Compound  Space group  Method  Magnetic moment [μB/atom]
Ag2BaAs2  I4/mmm  HSE  0.0
Hf2Ir2PtZn  P-3m1  r²SCAN  0.0
Mn4NCl5  C2/m  r2SCAN+U+rVV10  0.0
CeSr2O4  Pbam  r2SCAN+U  0.0